DFT results

At the DFT-r2SCAN level, CsMg2GaSe4 in I-42m shows an energy of formation of -1.16 eV/atom.
At the TM level, Ti2PtCuAl4 in Amm2 (remark: doubtful: it includes the strain energy of another functional's geometry) shows an energy of formation of -0.48 eV/atom.
At the DFT-r2SCAN level, Ag2ZnSiS4 in Pc shows an energy of formation of -0.63 eV/atom.
According to DFT-PBEsol, Rb2Cs2ThO4 in C2/m has an energy of formation of -2.06 eV/atom.
At the DFT (LDA) level, tantalum phosphide (TaP) in I41md shows an energy of formation of -1.05 eV/atom.
At the optB86b-vdW level, Fe2Zn2OSe3 in C222 (remark: doubtful: it includes the strain energy of another functional's geometry) shows an energy of formation of -0.47 eV/atom.
According to r2SCAN-L, Ta2PtAl3 in R-3m (remark: doubtful: it includes the strain energy of another functional's geometry) has an energy of formation of -0.62 eV/atom.
At the BLYP level, Ta2Hf2Ru in I4/mmm shows an energy of formation of -0.13 eV/atom.